Within HSE, CsSi (P42/nmc) is found to have a calculated E_g (direct) of 2.34 eV and a calculated E_g^SOC of 2.20 eV.

Within r2SCAN+rVV10, ordered Ge0.25Si0.75C (Pmn21) is found to have an atomic volume of 10.7 Å^3/atom.

Within r²SCAN, neutral V_O in KSr3Ir2Ta2O12 (P42/n) (under oxygen-rich conditions) is found to have a defect formation enthalpy ΔH_f of 4.37 eV.

BaSi4O9 (P321) was studied in r²SCAN, where its mass per unit volume equals 3.98 g/cc, its E_compound − E_competing phases equals 30 meV/atom and its cohesive energy equals 6.39 eV/atom.

Within r²SCAN, the (131) surface of SrCe2O4 (Cmcm) is found to have a γ_surf of 0.83 J m⁻².

AuSbF6 (P-1) was studied in r2SCAN+rVV10, where its atomic volume equals 14.9 Å^3/atom.

Within r2SCAN+rVV10, the (12-30) surface of CsW3Te3 (P63/m) is found to have a γ_surf of 0.32 J m⁻².

Within r2SCAN+rVV10, BaLa3SbTe3 (P4/mmm) is found to have an atomic volume of 36.0 Å^3/atom.

RbBa3TaO6 (R-3c) was studied in r²SCAN, where its atomic volume equals 17.9 Å^3/atom.

WNiPt (Pmmn) was studied in r²SCAN, where its K_0 equals 292 GPa.

K3V(O2)4 (I-42m) was studied in r²SCAN, where its net magnetic moment μ equals 0.00 μB per atom.

RbAsN2 (I-42d) was studied in r²SCAN, where its ΔH_f equals 0.06 eV/atom.

Gd3O(CO3)3(OH) (P31c) was studied in r²SCAN, where its atomic volume equals 11.2 Å^3/atom.

Ba4Mn4CrO3(PO4)(P2O7)3 (P1) was studied in r2SCAN+U (remark: the magnetic order is undecided), where its net magnetic moment μ equals 0.02 μB per atom.

The (10-11) surface plane of Hf2BP (P63/mmc) was studied in r²SCAN, where its γ_surf equals 2.18 J m⁻².

CaRuGe (P4/nmm) was studied in r²SCAN, where its shear elastic modulus equals 43 GPa and its tensile modulus equals 106 GPa.

Within r²SCAN, RbB4CN3 (Cmcm) is found to have a calculated energy gap of 1.73 eV.

The (0001) surface of In4Se3S (P63mc) was studied in r2SCAN+rVV10, where its γ_surf equals 0.13 J m⁻².

Within a search for surface states (r2SCAN+rVV10), ordered BeTe0.25Se0.75 (Pmn21) (remark: may differ on a face or cut of like energy) is found to have a calculated total extent of surface states into the band gap of 0.23 eV, a calculated extent of occupied surface states into the band gap of 0.00 eV and a calculated extent of unoccupied surface states into the band gap of 0.23 eV.

Within r²SCAN, the (001) surface plane of Zn2AlSiPSe4 (C222) is found to have a γ_surf of 0.63 J m⁻².

Within r2SCAN+U, KLi8CuCo5Si5O20 (Cc) is found to have a mass per unit volume of 3.45 g/cc and an E_compound − E_competing phases of 44 meV/atom.

Within r²SCAN, the (111) surface plane of TiTaAl2 (P4/mmm) is found to have a γ_surf of 1.98 J m⁻².

Nd2W3O12 (C2/c) was studied in HSE (remark: 4f levels left out), where its calculated E_g (direct) equals 5.40 eV.

Within r²SCAN, ThSiO (Cmcm) is found to have a ΔH_f of -2.40 eV/atom.

Mo2N3 (P63/mcm) was studied in r²SCAN, where its net magnetic moment μ equals 0.00 μB per atom.

CsCu4Sn2 (R-3m) was studied in r2SCAN+rVV10, where its atomic volume equals 22.0 Å^3/atom.

Ba8Ta14WTcO48 (C2) was studied in r²SCAN, where its shear elastic modulus equals 38 GPa.

Within r2SCAN+rVV10, Bi4AuTe3 (R-3m) is found to have a shear elastic modulus of 17 GPa and a tensile modulus of 44 GPa.

Within r2SCAN+U, Li16Ni4MoO4(PO4)7 (P1) is found to have a K_0 of 50 GPa.

Within r²SCAN, the (301) surface plane of Zr5AgIn2 (I4/mcm) is found to have a γ_surf of 1.64 J m⁻².

Within r²SCAN, post-titanite CaGe2O5 is found to have a K_0 of 167 GPa.

CaH2 (Fm-3m) was studied in HSE, where its hole Fermi surface complexity factor (HSE06) equals 1.0, its minimum effective mass of holes over all directions at the HSE06 level equals 0.30 m_e, its largest eigenvalue of the HSE06 hole effective mass tensor equals 0.30 m_e, its assured hole complexity factor calculated with the HSE06 hybrid functional equals 1.0 and its assured DOS mass m_d* for holes from HSE06 equals 0.29 m_e.